* Rh growth on Rh(111) by thermal ALD with (1,3-cyclohexadiene)(ethylcyclopentadienyl)rhodium followed by O3, doses: 10 Pa for 2 s then 100 Pa for 10 s, with 5 s purges, chd: 1,3-cyclohexadiene: a mean-field microkinetic model on RPBE//rev-vdW-DF2 (worse than guessing on published processes) (remark: this model missed its lab check; the model has no sink for the precursor's carbon, so any that stays limits growth; no growth of Rh, with solid RhO2 favoured; that may be false, as this functional puts deposition too far uphill) net Rh growth per cycle at 100 °C 0.00 atoms/nm², net Rh growth per cycle at 200 °C 0.00 atoms/nm², net Rh growth per cycle at 300 °C 0.00 atoms/nm²
* amorphous Ga-Zn mixed oxide with a molar Ga-to-Zn ratio of 1:5, Ga atom (bonded to 4 O; 2.28 Å from the defect) at interstitial H (charge -1; as a hydroxyl; nearest metals Zn at 2.2 Å, Ga at 2.3 Å, Zn at 2.5 Å, Zn at 2.6 Å and Zn at 2.7 Å): r2SCAN (remark: not checked against measurements; a learned potential made the glass; metals trap two of the electrons, and in HSE06 such forms are almost never as stable as charge +1; includes a lasting rearrangement of the glass; without the cell's charged background, about 0.2 eV higher per unit of positive charge; with the core hole its sign may differ) Ga 1s BE shift (initial state only) vs. mean Ga BE of the defect-free film 0.22 eV, change in the atom's initial-state Ga 1s binding energy on introducing the defect -0.10 eV
* bare W(110), surface W atom (bonded to 10 W, and to C of the adsorbate; 0.1 Å above the adsorbate-free surface's top heavy atom; one of 3 alike) beside reacted AlMe2(OiPr) (split into C4H10AlO (on W) and CH3 (on W)), coverage 0.88 per nm²: r²SCAN+rVV10 (remark: other products may be lower) shortest W-W bond distance 2.71 Å, length of the longest tungsten–tungsten bond 3.15 Å, substrate–adsorbate bond distance d(W–C) 2.45 Å
* 1,4-di-tert-butyl-1,4-diazabutadiene adsorbed on α-cristobalite SiO2(101) with 4.9 single silanols per nm², coverage 0.61 per nm², intact: r²SCAN+rVV10 deformation energy of the substrate 0.27 eV, adsorbate contribution to the deformation energy 0.05 eV, interaction energy of the deformed adsorbate and surface -1.43 eV, nonlocal vdW term of the adsorption energy -0.49 eV
* a-InGaZnO4 (low density, 4.75 g/cc), O atom (neighbours Ga at 1.83 Å (which has 4 O), Ga at 1.85 Å (4 O), In at 2.18 Å (5 O), In at 2.40 Å (6 O); 2.96 Å from the defect) at interstitial H (charge -1; as H on metal; nearest metals Ga at 1.6 Å, In at 2.9 Å, Zn at 2.9 Å, In at 3.1 Å and Zn at 3.1 Å): r²SCAN ΔSCF (remark: not checked against measurements; a learned potential made the glass; the structure isn't a minimum in HSE06; usually not the lowest form at this charge; includes a lasting rearrangement of the glass; without the cell's charged background, about 0.2 eV higher per unit of positive charge) O 1s chemical shift in binding energy, referenced to the average of all O sites in the defect-free film -0.01 eV
* β-silicon nitride, defect pair of a nitrogen vacancy and a silicon vacancy, charge +1, spin 1, on the N site with 3 Si at a mean 1.73 Å, about C1 symmetry, nucleus: N with 3 Si at 1.70 to 1.74 Å, 4.83 Å from the atom with the most spin, mean of 2 alike: DD-PBE0 on HSE06 geometries isotropic hyperfine parameter A_iso of ¹⁴N 3.15 MHz, ¹⁴N anisotropic hyperfine constant b (A∥ = a + 2b) 1.35 MHz, ¹⁴N quadrupole coupling constant e²qQ/h -2.23 MHz, Voronoi spin population of the atom 0.046 electrons
* dissociative (e,2e) reaction of gas-phase AsO2 leading to neutral AsO and the O⁺ ion: ωB97M-V//ωB97X-D3(BJ) (remark: not checked against measurements) minimum energy thermochemically required for the reaction at 0 K 17.30 eV
* gaseous Hguan, name: N,N'-diisopropyl-N'',N''-dimethylguanidine: ωB97M-V without VV10//ωB97X-D3(BJ) net dipole moment 2.21 D, average static electronic dipole polarizability 21.0 Å³